Relaxed structures from a DFT study of interstitial B at the 30° Shockley partial in C (Fd-3m)

They can include metastable forms and reference structures, such as a clean host or a free molecule. Learned potentials proposed many of the starting structures, and made any amorphous part.

The host after the guest has left (C576), relaxed in r2SCAN:
576
Lattice="13.4648 -12.3769 0.6472 12.7765 12.3769 -0.4994 0 0 10.0687" pbc="T T T"
C 7.851 5.917 -0.179
C 10.81 3.853 -0.057
C 16.619 4.381 -0.068
C 12.251 5.913 -0.056
C 16.608 5.912 -0.082
C 9.322 6.432 -0.118
C 18.053 6.429 -0.126
C 9.331 7.987 -0.105
C 10.806 8.496 -0.056
C 9.401 1.783 -0.021
C 13.773 1.801 0.02
C 10.846 2.311 -0.014
C 15.208 2.32 0
C 15.178 3.86 -0.037
C 12.264 4.37 -0.043
C 13.706 6.423 -0.049
C 13.713 7.963 -0.038
C 15.166 8.471 -0.045
C 10.84 10.043 -0.014
C 15.19 10.01 -0.01
C 12.321 10.553 0.02
C 8.115 -0.292 0.136
C 12.395 -0.26 0.092
C 16.725 -0.246 0.105
C 9.507 0.238 0.08
C 13.827 0.257 0.076
C 18.13 0.288 0.089
C 8.139 -1.853 0.209
C 16.825 -1.793 0.19
C 18.367 -4.373 0.314
C 6.733 -3.941 0.314
C 6.732 -2.455 0.305
C 5.277 -4.43 0.375
C 19.833 -3.848 0.383
C 19.819 -2.286 0.378
C 3.849 -1.86 0.468
C 21.322 -1.825 0.622
C 3.887 -0.282 0.561
C 2.51 0.251 0.623
C 25.88 -0.255 0.75
C 2.633 1.816 0.742
C 24.458 0.284 0.77
C 4.131 2.316 0.805
C 4.16 3.862 0.865
C 21.291 -0.303 0.952
C 21.679 2.37 0.976
C 21.684 3.909 1.003
C 5.641 4.355 0.979
C 7.114 6.438 1.044
C 20.22 1.889 1.135
C 8.605 3.842 1.139
C 18.78 4.421 1.125
C 18.777 5.936 1.115
C 6.025 -0.437 1.204
C 7.182 1.744 1.156
C 8.637 2.294 1.189
C 17.362 2.346 1.227
C 13 3.856 1.229
C 17.344 3.882 1.186
C 10.068 4.365 1.177
C 14.446 4.372 1.221
C 10.058 5.913 1.163
C 14.434 5.91 1.207
C 11.521 6.428 1.195
C 15.881 6.422 1.189
C 11.53 7.974 1.208
C 15.885 7.955 1.195
C 12.994 8.483 1.229
C 11.656 0.253 1.34
C 15.979 0.265 1.337
C 11.591 1.796 1.272
C 15.937 1.812 1.268
C 13.033 2.315 1.266
C 13.027 10.026 1.268
C 14.487 10.538 1.275
C 11.761 -10.524 1.376
C 13.217 -10.02 1.383
C 13.246 -8.476 1.429
C 14.705 -7.971 1.448
C 13.23 -3.857 1.447
C 13.194 -2.317 1.416
C 10.285 -1.813 1.423
C 14.633 -1.801 1.412
C 10.225 -0.27 1.365
C 14.561 -0.256 1.353
C 18.819 -0.223 1.381
C 7.346 0.202 1.354
C 10.355 -7.951 1.47
C 10.352 -6.42 1.483
C 14.712 -6.428 1.468
C 11.801 -5.907 1.463
C 16.172 -5.921 1.501
C 11.785 -4.371 1.456
C 16.159 -4.376 1.494
C 8.883 -3.878 1.5
C 17.616 -3.859 1.535
C 8.858 -2.343 1.468
C 17.576 -2.314 1.496
C 19.021 -1.77 1.534
C 19.112 -6.458 1.621
C 7.452 -5.93 1.566
C 7.447 -4.413 1.561
C 6.006 -1.91 1.552
C 20.125 0.399 1.589
C 20.584 -4.378 1.686
C 4.553 -3.917 1.658
C 4.569 -2.394 1.672
C 22.072 -3.886 1.792
C 22.097 -2.351 1.846
C 4.737 0.212 1.794
C 23.597 -1.82 1.897
C 1.782 -0.27 1.859
C 0.363 0.262 1.891
C 23.713 -0.255 1.994
C 22.325 0.277 2.042
C 4.865 1.764 2.06
C 22.387 1.846 2.178
C 6.384 2.245 2.305
C 6.383 3.82 2.287
C 20.96 4.42 2.293
C 7.852 5.911 2.339
C 19.503 2.451 2.378
C 19.501 3.938 2.363
C 7.856 4.351 2.357
C 16.607 5.916 2.438
C 9.324 6.423 2.402
C 18.053 6.435 2.395
C 9.334 7.969 2.415
C 9.392 1.782 2.499
C 13.773 1.802 2.54
C 18.085 1.847 2.484
C 10.843 2.309 2.505
C 15.208 2.322 2.521
C 10.809 3.851 2.462
C 15.178 3.862 2.483
C 12.263 4.369 2.475
C 16.618 4.384 2.453
C 12.251 5.913 2.462
C 13.707 6.424 2.468
C 13.714 7.966 2.48
C 10.807 8.488 2.466
C 15.17 8.474 2.472
C 10.841 10.033 2.512
C 15.2 10.016 2.505
C 12.315 10.548 2.542
C 13.916 -10.547 2.627
C 12.399 -0.259 2.612
C 16.7 -0.248 2.624
C 9.467 0.241 2.611
C 13.828 0.258 2.597
C 18.081 0.276 2.585
C 11.049 -10.014 2.662
C 15.388 -10.035 2.654
C 11.07 -8.473 2.706
C 15.424 -8.492 2.707
C 12.521 -7.963 2.699
C 12.526 -6.424 2.716
C 13.979 -5.913 2.722
C 9.614 -4.384 2.746
C 13.965 -4.373 2.716
C 11.053 -3.862 2.715
C 15.416 -3.861 2.73
C 11.022 -2.323 2.684
C 15.376 -2.319 2.696
C 8.117 -1.834 2.731
C 12.456 -1.803 2.663
C 16.816 -1.796 2.709
C 8.023 -0.3 2.664
C 16.898 -7.991 2.757
C 8.183 -6.437 2.797
C 16.907 -6.44 2.777
C 9.626 -5.915 2.755
C 18.376 -5.931 2.843
C 18.37 -4.37 2.829
C 6.713 -3.897 2.836
C 6.699 -2.353 2.826
C 5.273 -4.419 2.896
C 19.845 -3.845 2.894
C 19.839 -2.276 2.877
C 3.882 -1.86 2.982
C 21.385 -1.797 3.083
C 3.987 -0.302 3.064
C 2.547 0.246 3.121
C 20.244 0.422 3.193
C 25.858 -0.261 3.275
C 21.583 -0.231 3.276
C 24.437 0.268 3.305
C 2.64 1.81 3.252
C 4.134 2.307 3.317
C 4.162 3.858 3.379
C 21.678 2.387 3.489
C 21.688 3.91 3.52
C 5.642 4.353 3.494
C 20.251 1.903 3.553
C 18.787 4.414 3.645
C 18.78 5.932 3.636
C 7.114 6.437 3.56
C 7.16 1.737 3.683
C 8.63 2.288 3.709
C 17.373 2.34 3.745
C 8.601 3.838 3.658
C 13 3.856 3.747
C 17.349 3.878 3.706
C 10.067 4.362 3.696
C 14.446 4.371 3.739
C 10.058 5.908 3.681
C 14.433 5.909 3.725
C 11.521 6.426 3.714
C 15.88 6.421 3.707
C 11.531 7.973 3.728
C 15.883 7.953 3.715
C 12.995 8.483 3.747
C 18.949 -0.217 3.803
C 11.593 1.797 3.789
C 15.944 1.81 3.79
C 13.034 2.315 3.784
C 13.027 10.026 3.786
C 14.489 10.539 3.789
C 11.746 -10.542 3.896
C 13.205 -10.025 3.901
C 13.238 -8.482 3.946
C 13.195 -2.317 3.935
C 10.287 -1.813 3.935
C 14.635 -1.801 3.933
C 10.232 -0.269 3.874
C 14.567 -0.257 3.879
C 7.27 0.201 3.938
C 11.659 0.253 3.852
C 15.992 0.264 3.861
C 10.352 -7.956 3.985
C 14.701 -7.973 3.964
C 10.353 -6.424 3.999
C 14.709 -6.429 3.985
C 11.799 -5.91 3.98
C 16.172 -5.921 4.017
C 11.785 -4.373 3.973
C 16.161 -4.373 4.009
C 8.884 -3.881 4.01
C 13.23 -3.858 3.965
C 17.624 -3.855 4.049
C 8.86 -2.344 3.979
C 17.593 -2.304 4.005
C 19.059 -1.762 4.031
C 19.112 -6.459 4.137
C 7.455 -5.937 4.073
C 7.449 -4.417 4.066
C 20.582 -4.379 4.199
C 4.549 -3.92 4.182
C 4.559 -2.401 4.208
C 5.981 -1.906 4.161
C 22.067 -3.885 4.298
C 22.087 -2.347 4.341
C 23.59 -1.82 4.428
C 1.788 -0.271 4.365
C 4.659 0.218 4.375
C 0.363 0.262 4.4
C 5.97 -0.434 4.524
C 23.692 -0.257 4.554
C 22.279 0.275 4.591
C 4.844 1.774 4.587
C 22.368 1.839 4.712
C 6.377 2.258 4.825
C 6.379 3.824 4.805
C 20.966 4.413 4.811
C 19.545 2.36 4.878
C 19.525 3.895 4.873
C 7.855 4.353 4.875
C 7.851 5.915 4.856
C 9.323 6.426 4.918
C 18.054 6.428 4.912
C 9.333 7.976 4.927
C 9.401 1.783 5.014
C 18.127 1.828 4.994
C 10.846 2.311 5.022
C 15.213 2.319 5.038
C 10.811 3.853 4.98
C 15.181 3.859 5
C 12.264 4.37 4.993
C 16.622 4.379 4.97
C 12.252 5.912 4.981
C 16.609 5.911 4.955
C 13.706 6.423 4.986
C 13.713 7.963 4.997
C 10.806 8.492 4.986
C 15.165 8.471 4.99
C 10.838 10.042 5.035
C 15.189 10.01 5.023
C 13.915 -10.548 5.14
C 12.397 -0.26 5.131
C 16.773 -0.248 5.125
C 9.506 0.238 5.115
C 13.831 0.257 5.116
C 18.217 0.292 5.076
C 13.776 1.8 5.058
C 12.318 10.552 5.061
C 11.04 -10.019 5.183
C 15.389 -10.037 5.167
C 11.066 -8.476 5.223
C 15.424 -8.493 5.22
C 12.52 -7.965 5.215
C 12.526 -6.424 5.233
C 13.98 -5.913 5.238
C 13.968 -4.371 5.232
C 11.052 -3.861 5.231
C 15.422 -3.857 5.246
C 11.02 -2.322 5.201
C 15.389 -2.314 5.211
C 8.139 -1.853 5.243
C 12.455 -1.803 5.181
C 16.842 -1.791 5.221
C 8.115 -0.292 5.171
C 16.897 -7.993 5.272
C 8.182 -6.437 5.314
C 16.906 -6.442 5.293
C 9.626 -5.915 5.271
C 9.612 -4.383 5.262
C 18.368 -4.376 5.345
C 6.733 -3.941 5.348
C 6.732 -2.455 5.338
C 18.374 -5.934 5.359
C 5.277 -4.431 5.412
C 19.833 -3.854 5.408
C 19.825 -2.299 5.385
C 3.849 -1.86 5.5
C 21.313 -1.815 5.54
C 3.887 -0.282 5.589
C 21.311 -0.327 5.564
C 2.509 0.251 5.65
C 25.868 -0.256 5.797
C 24.437 0.285 5.838
C 2.633 1.817 5.772
C 4.131 2.316 5.837
C 4.16 3.862 5.898
C 21.694 2.368 6.024
C 21.692 3.907 6.042
C 5.641 4.356 6.013
C 20.308 0.367 6.131
C 20.277 1.858 6.114
C 18.784 5.925 6.148
C 7.114 6.441 6.078
C 6.025 -0.436 6.236
C 7.182 1.745 6.191
C 8.637 2.295 6.224
C 8.605 3.843 6.174
C 17.357 3.87 6.218
C 10.067 4.367 6.214
C 18.794 4.399 6.155
C 10.057 5.915 6.199
C 14.435 5.909 6.242
C 11.52 6.429 6.231
C 15.883 6.421 6.223
C 11.529 7.975 6.245
C 15.886 7.954 6.23
C 11.592 1.796 6.307
C 15.958 1.807 6.301
C 13.036 2.314 6.301
C 17.389 2.331 6.257
C 13.001 3.856 6.264
C 14.448 4.371 6.256
C 12.995 8.483 6.264
C 13.031 10.025 6.303
C 14.492 10.538 6.307
C 11.748 -10.527 6.416
C 13.21 -10.021 6.417
C 14.644 -1.799 6.446
C 10.225 -0.27 6.4
C 14.585 -0.257 6.386
C 18.975 -0.233 6.409
C 7.345 0.203 6.388
C 11.656 0.253 6.376
C 16.025 0.264 6.367
C 13.243 -8.477 6.462
C 10.356 -7.952 6.503
C 14.704 -7.971 6.48
C 10.354 -6.421 6.515
C 14.712 -6.427 6.501
C 11.801 -5.907 6.496
C 16.174 -5.92 6.534
C 11.787 -4.371 6.489
C 16.164 -4.371 6.527
C 8.883 -3.88 6.532
C 13.233 -3.856 6.481
C 8.858 -2.343 6.501
C 13.199 -2.315 6.45
C 17.6 -2.304 6.526
C 10.285 -1.813 6.457
C 7.454 -5.934 6.595
C 7.447 -4.415 6.591
C 17.625 -3.855 6.567
C 6.006 -1.909 6.585
C 19.065 -1.77 6.562
C 19.112 -6.457 6.655
C 20.581 -4.37 6.716
C 4.554 -3.917 6.693
C 4.57 -2.393 6.706
C 22.067 -3.873 6.803
C 4.738 0.213 6.826
C 22.078 -2.305 6.852
C 23.58 -1.791 6.944
C 1.798 -0.269 6.885
C 0.393 0.264 6.918
C 23.735 -0.215 7.104
C 4.865 1.765 7.093
C 22.401 1.928 7.277
C 6.385 2.247 7.339
C 6.383 3.822 7.321
C 20.961 4.431 7.323
C 19.538 2.379 7.402
C 19.52 3.903 7.39
C 7.856 4.355 7.391
C 7.851 5.919 7.374
C 9.32 6.436 7.436
C 18.056 6.428 7.426
C 9.327 7.997 7.446
C 9.392 1.782 7.534
C 18.122 1.829 7.517
C 10.843 2.309 7.54
C 10.809 3.853 7.496
C 15.183 3.858 7.515
C 12.264 4.37 7.51
C 16.625 4.377 7.484
C 12.251 5.913 7.497
C 16.611 5.911 7.469
C 13.708 6.424 7.502
C 13.716 7.966 7.514
C 10.804 8.5 7.5
C 15.171 8.474 7.506
C 10.834 10.048 7.544
C 15.203 10.016 7.539
C 12.404 -0.26 7.643
C 16.766 -0.247 7.65
C 9.466 0.24 7.645
C 13.838 0.257 7.627
C 18.195 0.286 7.627
C 22.526 0.496 7.626
C 13.779 1.8 7.572
C 15.217 2.318 7.552
C 12.329 10.551 7.574
C 13.929 -10.542 7.657
C 11.075 -9.968 7.712
C 15.395 -10.032 7.684
C 15.428 -8.489 7.739
C 11.085 -8.447 7.744
C 12.532 -7.947 7.733
C 12.533 -6.414 7.75
C 13.971 -4.367 7.749
C 11.055 -3.86 7.748
C 11.023 -2.322 7.717
C 15.39 -2.313 7.729
C 12.459 -1.802 7.696
C 16.842 -1.79 7.74
C 8.023 -0.3 7.698
C 16.899 -7.989 7.79
C 8.181 -6.432 7.826
C 16.908 -6.438 7.811
C 9.627 -5.911 7.787
C 13.985 -5.906 7.755
C 9.615 -4.382 7.778
C 15.423 -3.855 7.763
C 8.116 -1.834 7.764
C 18.375 -5.931 7.878
C 5.275 -4.422 7.928
C 18.369 -4.371 7.864
C 6.714 -3.899 7.869
C 19.835 -3.848 7.931
C 6.699 -2.353 7.86
C 19.841 -2.266 7.91
C 3.884 -1.859 8.015
C 21.332 -1.895 8.058
C 3.993 -0.301 8.097
C 2.559 0.247 8.153
C 25.934 -0.259 8.304
C 24.571 0.274 8.339
C 2.646 1.813 8.285
C 4.137 2.309 8.35
C 4.164 3.86 8.413
C 21.679 2.484 8.534
C 5.643 4.355 8.529
C 20.263 1.914 8.619
C 21.678 3.965 8.563
C 7.115 6.444 8.596
C 7.16 1.737 8.718
C 8.63 2.289 8.743
C 8.601 3.84 8.691
C 17.352 3.872 8.736
C 10.065 4.365 8.729
C 18.79 4.4 8.675
C 10.056 5.916 8.714
C 18.783 5.925 8.665
C 11.52 6.429 8.746
C 15.881 6.42 8.739
C 15.884 7.952 8.748
C 11.594 1.796 8.821
C 15.949 1.808 8.818
C 13.036 2.314 8.815
C 17.378 2.335 8.776
C 13.001 3.856 8.779
C 14.448 4.371 8.771
C 14.434 5.908 8.758
C 11.529 7.976 8.759
C 12.996 8.483 8.78
C 13.032 10.026 8.818
C 14.495 10.539 8.823
C 11.802 -10.508 8.93
C 13.235 -10.007 8.933
C 10.232 -0.269 8.906
C 14.575 -0.256 8.902
C 11.66 0.253 8.883
C 16.005 0.264 8.886
C 20.219 0.45 8.895
C 13.255 -8.466 8.98
C 14.71 -7.964 8.998
C 10.36 -7.928 9.023
C 10.357 -6.409 9.034
C 14.715 -6.422 9.019
C 11.804 -5.899 9.014
C 11.788 -4.367 9.007
C 16.164 -4.369 9.045
C 8.884 -3.88 9.044
C 13.233 -3.854 8.998
C 8.86 -2.343 9.013
C 13.197 -2.315 8.967
C 17.598 -2.3 9.047
C 10.287 -1.813 8.968
C 14.639 -1.799 8.963
C 18.909 -0.196 8.959
C 7.27 0.201 8.972
C 7.454 -5.935 9.106
C 16.176 -5.917 9.052
C 7.448 -4.416 9.099
C 17.626 -3.852 9.086
C 19.063 -1.751 9.09
C 19.113 -6.456 9.172
C 20.58 -4.365 9.237
C 4.55 -3.921 9.214
C 4.56 -2.401 9.242
C 5.981 -1.906 9.196
C 22.529 0.506 9.156
C 22.061 -3.855 9.338
C 22.069 -2.266 9.376
C 23.586 -1.784 9.449
C 1.808 -0.27 9.404
C 4.66 0.219 9.412
C 0.399 0.264 9.435
C 23.775 -0.222 9.532
C 5.97 -0.434 9.56
C 21.278 0.095 9.641
C 4.844 1.774 9.623
C 22.45 1.95 9.691
C 6.38 3.825 9.84
C 6.377 2.258 9.859
C 19.515 2.379 9.949
C 19.511 3.91 9.923
C 7.855 4.354 9.908
C 20.955 4.435 9.853
C 18.096 1.836 10.042
C 13.933 -10.542 10.176
C 11.091 -9.955 10.212
C 15.397 -10.033 10.204
C 11.02 -2.321 10.234
C 15.382 -2.315 10.245
C 12.455 -1.803 10.213
C 15.429 -8.49 10.256
C 11.093 -8.439 10.258
C 16.9 -7.991 10.307
C 12.536 -7.943 10.251
C 12.535 -6.412 10.268
C 16.908 -6.44 10.328
C 9.625 -5.909 10.308
C 13.985 -5.906 10.273
C 9.612 -4.38 10.298
C 13.969 -4.368 10.267
C 11.053 -3.859 10.266
C 15.42 -3.857 10.281
C 8.177 -6.425 10.355
C 18.375 -5.932 10.395
